{"compound": "InGaZnO4 in the amorphous phase", "system": "O atom (neighbours Ga at 1.81 Å (which has 4 O), Zn at 1.86 Å (3 O), Zn at 2.03 Å (4 O); 3.14 Å from the defect) at an O vacancy (charge 0; the missing O was bonded to 1 In, 1 Ga and 1 Zn; nearest metals In at 1.6 Å, Ga at 1.7 Å, Zn at 2.2 Å, Zn at 3.0 Å and Ga at 3.6 Å), 1 eV broadening, energy scale calibrated to ZnO's measured peak", "method": "r2SCAN with half a core hole", "remark": "not checked against measurements; a learned potential made the glass", "peak cross-section of the O K-edge absorption (1st of 3 peaks) [Mb]": 1.11, "peak cross-section of the O K-edge absorption (2nd of 3 peaks) [Mb]": 0.73, "peak cross-section of the O K-edge absorption (3rd of 3 peaks) [Mb]": 0.52}
{"compound": "a free-standing (011) film of 8 cation layers cut from monoclinic (P21/c) Hf0.5Zr0.5O2", "system": "Hf and Zr in alternate planes, at -3% biaxial strain, bare", "method": "r2SCAN+rVV10", "remark": "not checked against measurements; the k-mesh can miss a band edge", "electron affinity (from the bulk band edge, face with the higher vacuum level) [eV]": 3.08, "electron affinity (from the bulk band edge, face with the lower vacuum level) [eV]": 2.99}
{"compound": "amorphous In-Ga-Zn oxide (In:Ga:Zn = 2:1:1)", "system": "O atom (bonded to 3 In and 1 Ga; 3.45 Å from the defect) at an O vacancy holding two H (charge +2; as one H on metal and a hydroxyl; the missing O was bonded to 2 In and 2 Zn; nearest metals Zn at 1.9 Å, In at 2.2 Å, In at 2.2 Å, Zn at 2.6 Å and Zn at 3.5 Å)", "method": "HSE06 on r2SCAN geometries", "remark": "such values missed their lab check; a learned potential made the glass", "quadrupole coupling C_Q of ¹⁷O [MHz]": -3.26}
{"compound": "the reaction cyclo[CCHCHCHCH]* + O* → cyclo[CCCHCHCH]* + OH* on Mo(111)", "method": "harmonic transition-state theory on r2SCAN+rVV10//rev-vdW-DF2", "remark": "the same calculation in rev-vdW-DF2 missed its lab check on barriers", "log10 of the forward rate constant in s⁻¹ (200 °C, per site at unit coverages)": 3.2, "log10 of the forward rate constant in s⁻¹ (300 °C, per site at unit coverages)": 4.9, "log10 of the forward rate constant in s⁻¹ (400 °C, per site at unit coverages)": 6.1, "log10 of the backward rate constant in s⁻¹ (300 °C, per site at unit coverages)": 2.5}
{"compound": "tetragonal barium titanium oxide", "space_group": "P4mm", "system": "point defect Cr_Ti", "method": "DD-RSH-CAM", "remark": "the perfect host is probably unstable at 0 K; a further charge may be stable; this method missed its lab check", "highest stable charge [e]": 2, "lowest stable charge [e]": -1}
{"compound": "oxygen vacancy near the a-SiO2/a-InGaZnO4 interface", "system": "1.2 Å into the amorphous InGaZnO4 from interface 2", "method": "HSE06 hybrid DFT", "remark": "one site in one model; a metastable level; the glass itself may hold the carrier; includes a wider rearrangement of the stack; a lower structure may be missing; this method missed its lab check", "transition level above valence band of amorphous InGaZnO4 (+2/+1) [eV]": 2.47}
{"compound": "theta-aluminium oxide", "system": "point defect V_Al, charge 0, spin 3/2, on the Al site with 4 O at a mean 1.77 Å, about C2 symmetry, nucleus: Al with 4 O at 1.75 to 1.79 Å, 3.4 Å from the atom with the most spin, mean of 2 alike", "method": "r2SCAN on HSE06 geometries", "remark": "the ground state is unsure; the isotropic part lacks core polarization", "isotropic ²⁷Al hyperfine coupling a [MHz]": -5.31, "axial ²⁷Al hyperfine coupling b (A∥ = a + 2b) [MHz]": -0.22}
{"compound": "CH3CH* → CH2CH* + H* on N/Ti-terminated TiN(100)", "method": "harmonic transition-state theory on optB88-vdW//rev-vdW-DF2", "remark": "the same calculation in rev-vdW-DF2 missed its lab check on barriers", "log10 of the forward rate constant in s⁻¹ (200 °C)": 2.5, "log10 of the forward rate constant in s⁻¹ (300 °C)": 4.4, "log10 of the forward rate constant in s⁻¹ (400 °C)": 5.7, "log10 of the backward rate constant in s⁻¹ (300 °C, per site at unit coverages)": 4.4}
{"compound": "CoSi2", "space_group": "Fm-3m", "system": "free-standing 0.85 nm diameter [100] nanowire, 24 atoms per repeat, as Co8Si16, 300 K, current along the wire", "method": "RPBE on rescaled r2SCAN geometries", "remark": "not checked against measurements; functionals differ widely on its moments", "ballistic conductance (Fermi level shifted by -0.2 eV) [G₀]": 3.65, "ballistic conductance (Fermi level shifted by -0.1 eV) [G₀]": 2.54, "ballistic conductance (Fermi level shifted by +0.1 eV) [G₀]": 2.53, "ballistic conductance (Fermi level shifted by +0.2 eV) [G₀]": 3.90}
{"compound": "anatase titania", "space_group": "I41/amd", "system": "F_O-V_Ti pair, charge -3, atom: F with 2 Ti at 1.96 to 1.97 Å, part of the defect", "method": "HSE06 ΔSCF on r2SCAN geometries", "remark": "such values missed their lab check, which had only other elements", "core-level F 1s binding-energy shift (relative to F on O's site at charge +1) [eV]": -0.99}
{"compound": "a single Ta adatom on Co(0001)", "method": "transition-state theory on RPBE", "remark": "the same calculation in r2SCAN+rVV10 missed its lab check on barriers", "rate per path of hopping in the easiest direction (25 °C) [s⁻¹]": 4e+07, "rate per path of hopping in the easiest direction (100 °C) [s⁻¹]": 3.5e+08, "rate per path of hopping in the easiest direction (250 °C) [s⁻¹]": 4.2e+09, "rate per path of hopping in the easiest direction (400 °C) [s⁻¹]": 1.7e+10}
{"compound": "two-step Ru-on-Ru(0001) thermal ALD (step 1: Ru(C6H6)(η⁴-C(CH2)3), step 2: N2H4)", "system": "doses: 10 Pa for 2 s then 100 Pa for 10 s, with 5 s purges, tmm: trimethylenemethane", "method": "a mean-field microkinetic model on rev-vdW-DF2 (worse than guessing on published processes)", "remark": "this model missed its lab check; the model has no sink for the precursor's carbon, so any that stays limits growth; no sign that the precursor is stable; rests on which adsorbates are assumed to crowd each other; the precursor may go on decomposing, so the real window may end far lower; the film may be impure", "highest temperature of the ALD window (scanned from 50 to 400 °C) [°C]": 400}
{"compound": "F-terminated Si(111) with one F per top-layer Si atom", "system": "etch step (*Si)3Si• + Br2(g) → (*Si)3SiBr + Br(g) (the dangling bond taking Br from Br2), 1.15 nm² cell", "method": "HSE06-D3(BJ)//r2SCAN+rVV10", "remark": "not checked against measurements; without the halogen atom's spin-orbit coupling", "adsorption energy before reaction (negative if bound) [eV]": -0.49, "reaction energy (from the separated reactants to the separated products) [eV]": -1.43, "reaction energy (from the separated reactants to the adsorbed products, before desorption) [eV]": -1.65}
{"compound": "zinc-blende CdS", "space_group": "F-43m", "system": "interstitial Mo", "method": "r2SCAN with HSE06 band edges", "remark": "a lower state may be missing; less sure for a partly filled d or f shell; an unsure finite-size correction", "transition level above valence band (+4/+3) [eV]": 0.32, "transition level below conduction band (+4/+3) [eV]": 1.79, "transition level above valence band (+3/+2) [eV]": 1.08, "transition level below conduction band (+3/+2) [eV]": 1.02}
{"compound": "pristine Cu(111)", "system": "bis(ethylcyclopentadienyl)ruthenium adsorbed on a full inhibitor layer of acetic acid (bound by AcOH → C2H3O2* + ½ H2; 6.7 per nm²), 1.48 nm² cell", "method": "r2SCAN+rVV10", "remark": "not checked against measurements", "molecular adsorption energy (negative if bound) [eV]": -0.52}
{"compound": "amorphous HfO2 with 6.7 OH/nm²", "system": "reaction O-H* + HfCl4 → O-HfCl3* + HCl at a full inhibitor layer of CF3COOH (bound by CF3COOH + OH* → C2O2F3* + H2O; 4.2 per nm²), less one molecule per cell,, 1.19 nm² cell, gas at 10 Pa", "method": "transition-state theory on ωB97M-V//r2SCAN+rVV10", "remark": "not checked against measurements; from a constrained structure, not a true saddle; one patch of a glass that a learned potential made; the products lie above the transition state; with estimated vibrations", "Arrhenius activation energy of the reaction from the adsorbed state (250 °C) [eV]": 0.83, "log10 of the rate constant of the reaction from the adsorbed state in s⁻¹ (250 °C)": 5.1, "log10 of the reaction probability per collision (250 °C)": -4.8}
{"compound": "MgCp2 adsorbed on α-cristobalite SiO2(101) with 4.9 Si-CH3 per nm²", "system": "coverage 0.61 per nm², intact", "method": "HSE06-D3//r2SCAN+rVV10", "remark": "not checked against measurements", "adsorption energy (negative if bound) [eV]": -0.53}
{"compound": "H3PO4-mediated Si–N bond cleavage in the SiF3-NHSiH3 cluster model of SiN_x in water", "system": "3 further explicit waters, etchant at 1 mol/L, associative path", "method": "PBE0-D3(BJ)/SMD//B3LYP-D4", "remark": "this method missed its lab check", "Gibbs energy of the reactant complex relative to the separated reactants (25 °C) [kJ/mol]": 21.9, "Gibbs energy of the first transition state relative to the separated reactants (Si-O forms, 25 °C) [kJ/mol]": 31.4, "Gibbs energy of the first intermediate relative to the separated reactants (adduct, 25 °C) [kJ/mol]": 10.4, "Gibbs energy of the second transition state relative to the separated reactants (H transfer, 25 °C) [kJ/mol]": 16.0, "Gibbs energy of the second intermediate relative to the separated reactants (adduct, 25 °C) [kJ/mol]": -13.7, "Gibbs energy of the third transition state relative to the separated reactants (Si-O forms, 25 °C) [kJ/mol]": 11.2}
{"compound": "the reaction SiN* → N* + Si* on Si-terminated PtSi(011) (axes b < a < c)", "method": "harmonic transition-state theory on r2SCAN+rVV10//rev-vdW-DF2", "remark": "the same calculation in rev-vdW-DF2 missed its lab check on barriers; the surface itself rearranges", "log10 of the forward rate constant in s⁻¹ (200 °C)": -3.3, "log10 of the forward rate constant in s⁻¹ (300 °C)": -0.5, "log10 of the forward rate constant in s⁻¹ (400 °C)": 1.5, "log10 of the backward rate constant in s⁻¹ (300 °C, per site at unit coverages)": 7.8}
{"compound": "reaction MeCpH* → (MeCp)* + H* on Sc/Si-terminated ScSi(010) (axes c < a < b)", "system": "MeCpH: 1-methylcyclopentadiene", "method": "harmonic transition-state theory on r2SCAN+rVV10//rev-vdW-DF2", "remark": "the same calculation in rev-vdW-DF2 missed its lab check on barriers", "log10 of the forward rate constant in s⁻¹ (200 °C)": 11.1, "log10 of the forward rate constant in s⁻¹ (300 °C)": 11.5, "log10 of the forward rate constant in s⁻¹ (400 °C)": 11.7, "log10 of the backward rate constant in s⁻¹ (300 °C, per site at unit coverages)": 0.7, "log10 of the reaction probability per collision from the gas (300 °C)": 0.0}
{"compound": "CH3N(CH)CH2* → CH3N(CH)CH* + H* on Ir(111)", "method": "harmonic transition-state theory on RPBE//rev-vdW-DF2", "log10 of the forward rate constant in s⁻¹ (200 °C)": 11.3, "log10 of the forward rate constant in s⁻¹ (300 °C)": 11.8, "log10 of the forward rate constant in s⁻¹ (400 °C)": 12.1, "log10 of the backward rate constant in s⁻¹ (300 °C, per site at unit coverages)": 6.8}
{"compound": "amorphous indium gallium zinc oxide with an atomic ratio of In:Ga:Zn = 1:3:2", "system": "Ga atom (bonded to 4 O; 3.89 Å from the defect) at interstitial H (charge -1; as a hydroxyl; nearest metals Zn at 2.5 Å, In at 2.7 Å, Ga at 2.8 Å, In at 2.8 Å and In at 3.0 Å)", "method": "HSE06 on r2SCAN geometries", "remark": "such values missed their lab check; a learned potential made the glass; metals trap two of the electrons, and in HSE06 such forms are almost never as stable as charge +1; includes a lasting rearrangement of the glass", "quadrupole coupling C_Q of ⁷¹Ga [MHz]": -14.9}
{"compound": "the gas-phase protolysis NbCl5 + CH3CH(CH3)OH → Nb(CH3CH(CH3)O)Cl4 + HCl", "method": "ωB97M-V//ωB97X-D3(BJ)", "remark": "this method missed its lab check on transition metals' reaction enthalpies", "reaction enthalpy at 298 K [kJ/mol]": -48.9, "Gibbs energy of reaction at 100 °C and 1 bar [kJ/mol]": -42.8, "Gibbs energy of reaction at 200 °C and 1 bar [kJ/mol]": -40.4, "Gibbs energy of reaction at 300 °C and 1 bar [kJ/mol]": -37.9, "Gibbs energy of reaction at 400 °C and 1 bar [kJ/mol]": -35.4}
{"compound": "reaction Ru(chd)(CO)3(g) + 2 [Al(CH3)2Cl]2(g) → RuAl2(s) + 2 Al(CH3)Cl2(g) + chd(g) + 3 CO(g) + 6 CH3(g)", "system": "chd: 1,3-cyclohexadiene", "method": "ωB97M(2) with measured sublimation enthalpies and rev-vdW-DF2's formation energy of the solid", "remark": "the same calculation in ωB97M-V missed its lab check", "reaction enthalpy at 298 K [eV]": 13.78}
{"compound": "Gd-doped 180° (010) domain wall (Gd on the Zr site) in the polar orthorhombic Pca2_1 phase of ZrO2", "system": "with the tetragonal pattern kept and the polar layers in register, charge -1, defect at (0, 0, 0) of the non-polar parent's cell, one defect per 54 Å² of wall", "method": "HSE06 on r2SCAN+rVV10 geometries", "remark": "not checked against measurements; uncorrected for its images' field, which can attract the wall", "size of its energy difference between the two domains [eV]": 0.001}
{"compound": "Gd-doped wurtzite Ga0.75Sc0.25N with Gd on 2.08% of cation sites", "system": "stress-free, one quasi-random Ga35Sc12GdN48 cell, lowest unconstrained path found for polarization reversal in 48 formula units", "method": "HSE06 on r2SCAN+rVV10 geometries", "remark": "not checked against measurements", "switching barrier [meV per formula unit]": 86.7}
{"compound": "ZrO2 (Pca2₁) doped with Sn at 12.5% of the cation sublattice", "system": "stress-free, one quasi-random Zr28Sn4O64 cell, uniform polarization reversal with the polar and spacer layers swapping roles", "method": "r2SCAN+rVV10", "remark": "not checked against measurements; another path to the same state is lower", "switching barrier [meV per formula unit]": 58.0}
{"compound": "beta-Ga2O3", "space_group": "C2/m", "system": "P on O's site, on the 4i site with 3 Ga neighbours at a mean 1.87 Å, in the growth that favours it most, with chemical potentials relative to the elements of -0.64 eV for P and -3.21 eV for O", "method": "r2SCAN with HSE06 band edges + a polaron self-interaction correction", "remark": "not checked against measurements", "formation energy with Fermi level at valence band top (charge 0) [eV]": 3.71}
{"compound": "bond cleavage in TaNBr3* yielding TaNBr2* + Br* on ε-TaN(10-11) terminated by N atoms", "method": "optB88-vdW//rev-vdW-DF2", "remark": "this method puts whole depositions too far uphill", "reaction energy (each species adsorbed separately) [eV]": -0.66}
{"compound": "gaseous CFBr", "system": "name: bromofluoromethylene", "method": "ωB97X-D3(BJ)", "harmonic wavenumber (mode 1 of 3 in ascending order) [cm-1]": 364, "harmonic wavenumber (mode 2 of 3 in ascending order) [cm-1]": 685, "harmonic wavenumber (mode 3 of 3 in ascending order) [cm-1]": 1216}
{"compound": "gas-phase reaction MoCl5 + SiH(NH2)3 → MoHCl4 + SiCl(NH2)3", "system": "second reactant: a molecular model of a hydride on nitride; surface modeled: silicon nitride", "method": "transition-state theory with Eckart tunneling on ωB97M-V//ωB97X-D3(BJ)", "remark": "not checked against measurements; overstated, as the saddle lies below the reactants", "log10 of the rate constant in cm³ molecule⁻¹ s⁻¹ (100 °C, high-pressure limit)": -15.2, "log10 of the rate constant in cm³ molecule⁻¹ s⁻¹ (200 °C, high-pressure limit)": -15.3, "log10 of the rate constant in cm³ molecule⁻¹ s⁻¹ (300 °C, high-pressure limit)": -15.4, "log10 of the rate constant in cm³ molecule⁻¹ s⁻¹ (400 °C, high-pressure limit)": -15.5}
{"compound": "Y-doped wurtzite AlN with Y on 8.33% of cation sites", "system": "(0001) film at +1% biaxial strain, one quasi-random Al44Y4N48 cell", "method": "DFT-LDA", "remark": "not checked against measurements", "static permittivity perpendicular to c (at fixed strain)": 8.93, "static permittivity along c (at fixed strain)": 10.99}